First-principles data

a-In–Ga–Zn–O with cation ratio In:Ga:Zn = 1:4:1, Ga atom (bonded to 4 O; 3.33 Å from the defect) at an O vacancy holding one H (charge +1; as H on metal; the missing O was bonded to 3 Ga and 1 Zn; nearest metals Ga at 1.8 Å, Ga at 2.0 Å, Ga at 2.4 Å, Zn at 2.6 Å and Ga at 3.6 Å) / LAK on r2SCAN geometries (remark: such values missed their lab check; a learned potential made the glass) / quadrupole coupling C_Q of ⁷¹Ga 11.2 MHz